Computed values

Task: estimate the DFT (r2SCAN) result for stannite-type CdCu2GeTe4.
Answer: theoretical largest spacing between adjacent energy levels near the Fermi level 0.371 eV and theoretical HOMO-LUMO gap 0.154 eV

Task: estimate the DFT (PBEsol) result for Cu2Cd3HgGa2Se8 (C2).
Answer: enthalpy of formation -0.4 eV atom⁻¹

Q: What does DFT (PBEsol) give for the (100) triclinic BaGa2Ni3 surface (P-1, No. 2) (film thickness 8.2 Å)?
A: The theoretical Eg is 0.0 eV.

Q: What does PET-MAD-S 1.6 (machine-learned potential) give for monoclinic Nb6Ti2Zr (C2/m, No. 12)?
A: The atomic volume is 18 A^3/atom.

Task: estimate the DFT (PBEsol) result for hexagonal GeNb3Si2Ti3 (P-62m, No. 189).
Answer: bulk modulus B 178 GPa

Q: What does r2SCAN+D3(BJ) give for monoclinic Al2S3Te2 (C2/m, No. 12)?
A: The enthalpy of formation is -0.6 eV atom⁻¹.

Task: estimate the DFT (r2SCAN) result for monoclinic BiPd8Pt2 (C2/m, No. 12).
Answer: atomic volume 16 A^3/atom

Q: What does r2SCAN+rVV10 give for the (010) monoclinic Ge2Ni2Pd surface (Pm, No. 6) (film thickness 12.9 Å)?
A: The density of states N(E) averaged over approximately EF ± 0.2 eV is 0.464 states/eV per atom.